crystal & symmetry & theory & mean electron mass [m_e] \\
\hline
C2H8N5O3P & P21/c & r2SCAN+rVV10 & 5.40 \\
tetragonal phosphoric anhydride & No. 92 & r²SCAN & 0.53 \\
triclinic LaPuN$_{3}$ & No. 2 & r²SCAN & 1.60 \\
Na3Mn2CrS6 & C2/m & r²SCAN & 1.20 \\
PdSe2Cl6 & C2/c & r2SCAN+rVV10 & 1.20 \\
orthorhombic Ba$_{3}$La$_{2}$Cr$_{2}$Ti$_{3}$O$_{15}$ & No. 65 & r2SCAN+U & 2.00 \\
MgLaCsTe3 & Cmcm & r2SCAN+rVV10 & 0.67 \\
Cu2HfSeS2 & C2/m & r²SCAN & 0.79 \\
rhombohedral Ba$_{2}$Sr(PO$_{4}$)$_{2}$ & No. 166 & r²SCAN & 1.20 \\
orthorhombic Rb$_{3}$BrCl$_{2}$ & No. 71 & r2SCAN+rVV10 & 0.42 \\
rhombohedral CrVO$_{3}$ & No. 161 & r2SCAN+U & 8.60 \\
trigonal Cs$_{2}$GdYTe$_{4}$ & No. 164 & r2SCAN+rVV10 & 0.56 \\